## MgGeSe2 (P-3m1, No. 164)
N12-SX results
calculated VBM–CBM gap: 1.36 eV